Calculated properties

compound; space group; case; method; largest spin moment on one atom [μB]
Ge₃TiO₈; C2/m, No. 12; bismuth replacing germanium (site 1 of 2), 11.1% Bi-doped; DFT-r2SCAN; 0.192